Simulation summary

formula  symmetry  system  theory  result
Al3As2P  Cc  -  DFT (PBEsol)  cell volume per atom 22 Å^3/atom
Si4CGe3  Amm2  -3% uniaxial strain along [100]  DFT (PBEsol)  lattice parameter a 3.599 Å; cell length b 7.495 Å; c-axis lattice parameter 10.66 Å; crystallographic density Dx 3.954 g cm⁻³; average nearest-neighbor distance 2.159 Å; min. Ge–1NN distance 2.294 Å
D03 triiron aluminide  -  under 10 GPa  DFT (PBEsol)  cell volume per atom 11 Å^3/atom
ordered Hf1.5Ti1.5C2  P3m1  under 8 GPa  DFT (PBEsol)  calculated bandgap energy 0.0 eV